Compound  Symmetry  Theory  Result
monoclinic ZrV2O5  Cc, #9  r²SCAN+U  energy of the lowest non-altermagnetic order relative to the lowest altermagnetic order -12.1 meV per magnetic atom
Pd3Te4  P-3m1  r²SCAN+rVV10  ΔHf -0.35 eV per atom